Calculated properties

Mg on the Y site (MgY) in orthorhombic In2ScYN4 (Pmmm, No. 47) (1 in 4) was studied in RPBE (remark: doubtful: it includes the strain energy of another functional's geometry), where its substitution energy E_sub equals 2.8 eV.